DFT results

At the PBE0-D3(BJ) level, gaseous Cu(hfac)(CO) (hfac: hexafluoroacetylacetonato) shows an interatomic distance between the central copper atom and the oxygen atom of the ligand of 1.942 Å, an interatomic distance between the central copper atom and the carbon atom of the ligand of 1.775 Å, an IAO net atomic charge on the central copper atom of 0.83 e and an atoms-in-molecules (AIM) charge of the central Cu atom of 0.80 e.
According to ωB97X-D3(BJ), the gas-phase protolysis Cu(acac)2 + HCl → Cu(acac)Cl + Hacac (Hacac: acetylacetone (enol), acac: acetylacetonate) has a R_Cu–O (reacting bond in reactant 1) of 1.92 Å, a Cu-O Mayer BO (reacting bond, reactant 1) of 1.16, an atomic charge of Cu in the first reactant from Hirshfeld population analysis of 0.65 e, a H–Cl bond length (reacting bond, second reactant) of 1.28 Å and a Mayer bond order in reactant 2 of the H–Cl bond involved in the reaction of 0.99.
At the ωB97X-D3(BJ) level, the transition state of the gas-phase ligand exchange Cu(acac)2 + AlH(CH3)2 → CuH(acac) + Al(acac)(CH3)2 (doublet path, step 2 of 2; acac: acetylacetonate) shows a Cu-O internuclear distance for the bond broken in going from reactants to products of 1.97 Å, a Mayer bond order for the copper–oxygen bond that undergoes cleavage in the reaction of 0.37, an Al-H internuclear distance for the bond broken in going from reactants to products of 1.79 Å, a Mayer bond order for the aluminum–hydrogen bond that undergoes cleavage in the reaction of 0.35, a separation of the copper and hydrogen atoms between which the reaction forms a bond of 1.58 Å and a Mayer bond order of the new Cu–H bond made by the reaction of 0.59.
At the PBE0-D3(BJ) level, gaseous Cu(dmap) (dmap: 1-dimethylamino-2-propoxo) shows an interatomic distance between the central copper atom and the oxygen atom of the ligand of 1.862 Å, an interatomic distance between the central copper atom and the nitrogen atom of the ligand of 2.059 Å, an IAO net atomic charge on the central copper atom of 0.64 e and an atoms-in-molecules (AIM) charge of the central Cu atom of 0.57 e.
According to ωB97X-D3(BJ), an intermediate of the gas-phase ligand exchange Cu(acac)2 + AlH(CH3)2 → CuH(acac) + Al(acac)(CH3)2 (doublet, with both the old and the new bonds; acac: acetylacetonate) has a Cu-O internuclear distance for the bond broken in going from reactants to products of 1.98 Å, a Mayer bond order for the copper–oxygen bond that undergoes cleavage in the reaction of 0.54, an Al-H internuclear distance for the bond broken in going from reactants to products of 1.73 Å, a Mayer bond order for the aluminum–hydrogen bond that undergoes cleavage in the reaction of 0.42, a separation of the copper and hydrogen atoms between which the reaction forms a bond of 1.64 Å and a Mayer bond order of the new Cu–H bond made by the reaction of 0.55.
At the ωB97X-D3(BJ) level, gaseous Cu(OMe)⁻ (doublet, anion of: methoxocopper) shows a distance between Cu and O of 1.888 Å.
According to ωB97X-D3(BJ), the transition state of the gas-phase silylation Cu(hfac)(vtms) + SiH4 → Cu(SiH3)(vtms) + Hhfac (singlet path; Hhfac: hexafluoroacetylacetone (enol), hfac: hexafluoroacetylacetonate, vtms: vinyltrimethylsilane, SiC5H12) has a breaking copper–oxygen bond distance of 2.01 Å, an order of the breaking copper-oxygen bond from Mayer analysis of 0.38, a breaking hydrogen–silicon bond distance of 1.95 Å, an order of the breaking hydrogen-silicon bond from Mayer analysis of 0.29, an incipient Cu–Si bond distance of 2.36 Å and a Mayer's bond order for the nascent copper-silicon bond of 0.71.
According to ωB97X-D3(BJ), an intermediate of the gas-phase ligand exchange Cu(P(CH3)3)(acac) + AlH3 → CuH(P(CH3)3) + AlH2(acac) (singlet, with both the old and the new bonds; acac: acetylacetonate) has a Cu-O internuclear distance for the bond broken in going from reactants to products of 2.01 Å, a Mayer bond order for the copper–oxygen bond that undergoes cleavage in the reaction of 0.45, an Al-H internuclear distance for the bond broken in going from reactants to products of 1.69 Å, a Mayer bond order for the aluminum–hydrogen bond that undergoes cleavage in the reaction of 0.65, a separation of the copper and hydrogen atoms between which the reaction forms a bond of 1.72 Å and a Mayer bond order of the new Cu–H bond made by the reaction of 0.35.
According to ωB97X-D3(BJ), the reactant complex of the gas-phase ligand exchange Cu(acac)2 + SiH2Cl2 → Cu(acac)Cl + SiH2ClOC(CH3)(CHC(CH3)(O)) (doublet; acac: acetylacetonate) has a Cu-O internuclear distance for the bond broken in going from reactants to products of 1.93 Å, a Mayer bond order for the copper–oxygen bond that undergoes cleavage in the reaction of 1.10, a Si-Cl internuclear distance for the bond broken in going from reactants to products of 2.05 Å, a Mayer bond order for the silicon–chlorine bond that undergoes cleavage in the reaction of 1.11, a separation of the copper and chlorine atoms between which the reaction forms a bond of 2.90 Å and a Mayer bond order of the new Cu–Cl bond made by the reaction of 0.08.
According to ωB97X-D3(BJ), gaseous CuO (name: copper monoxide) has a distance between Cu and O of 1.769 Å.
According to ωB97X-D3(BJ), gaseous Cu(acac)(N2) (name: (acetylacetonato)(dinitrogen)copper) has a centre-to-ligand Cu–O distance of 1.952 Å, a centre-to-ligand Cu–N distance of 1.867 Å, a N–Cu–O valence angle of 131 degrees and an O-Cu-O bond angle of 98 degrees.
According to ωB97X-D3(BJ), the reactant complex of the gas-phase protolysis Cu(acac)2 + CH3OH → Cu(CH3O)(acac) + Hacac (doublet; Hacac: acetylacetone (enol), acac: acetylacetonate) has a Cu-O internuclear distance for the bond broken in going from reactants to products of 1.93 Å, a Mayer bond order for the copper–oxygen bond that undergoes cleavage in the reaction of 1.14, a H-O internuclear distance for the bond broken in going from reactants to products of 0.97 Å, a Mayer bond order for the hydrogen–oxygen bond that undergoes cleavage in the reaction of 0.96, a separation of the copper and oxygen atoms between which the reaction forms a bond of 2.41 Å and a Mayer bond order of the new Cu–O bond made by the reaction of 0.12.
According to ωB97X-D3(BJ), the product complex of the gas-phase ligand exchange Cu(acac)2 + BH3 → CuH(acac) + BH2OC(CH3)(CHC(CH3)(O)) (doublet; acac: acetylacetonate) has a Cu-O internuclear distance for the bond broken in going from reactants to products of 3.21 Å, a Mayer bond order for the copper–oxygen bond that undergoes cleavage in the reaction of 0.00, a B-H internuclear distance for the bond broken in going from reactants to products of 3.26 Å, a Mayer bond order for the boron–hydrogen bond that undergoes cleavage in the reaction of 0.00, a separation of the copper and hydrogen atoms between which the reaction forms a bond of 1.52 Å and a Mayer bond order of the new Cu–H bond made by the reaction of 0.91.
At the ωB97X-D3(BJ) level, gaseous Cu(hfac)⁻ (doublet, anion of: (hexafluoroacetylacetonato)copper) shows a centre-to-ligand Cu–O distance of 1.891 Å and an O-Cu-O bond angle of 121 degrees.
At the ωB97X-D3(BJ) level, the reactant complex of the gas-phase protolysis Cu(acac)2 + N2H4 → Cu(NH2NH)(acac) + Hacac (doublet; Hacac: acetylacetone (enol), acac: acetylacetonate) shows a Cu-O internuclear distance for the bond broken in going from reactants to products of 1.94 Å, a Mayer bond order for the copper–oxygen bond that undergoes cleavage in the reaction of 1.11, a H-N internuclear distance for the bond broken in going from reactants to products of 1.02 Å, a Mayer bond order for the hydrogen–nitrogen bond that undergoes cleavage in the reaction of 0.98, a separation of the copper and nitrogen atoms between which the reaction forms a bond of 2.36 Å and a Mayer bond order of the new Cu–N bond made by the reaction of 0.17.
According to ωB97X-D3(BJ), the gas-phase ligand exchange Cu(acac)2 + BH3 → CuH(acac) + BH2OC(CH3)(CHC(CH3)(O)) (acac: acetylacetonate) has a R_Cu–O (reacting bond in reactant 1) of 1.92 Å, a Cu-O Mayer BO (reacting bond, reactant 1) of 1.16, an atomic charge of Cu in the first reactant from Hirshfeld population analysis of 0.65 e, a B–H bond length (reacting bond, second reactant) of 1.20 Å, a Mayer bond order in reactant 2 of the B–H bond involved in the reaction of 0.98 and a net atomic charge of B in the second reactant from Hirshfeld analysis of 0.18 e.